Simulation summary

Task: estimate the r²SCAN-D4//ωB97X-D3(BJ) result for the post-reaction complex of the gas-phase protolysis InCl₃ + HBr → InBrCl₂ + HCl (total electron spin 0) (remark: not checked against measurements).
Answer: enthalpy at 298 K relative to the separated reactants -50.0 kJ/mol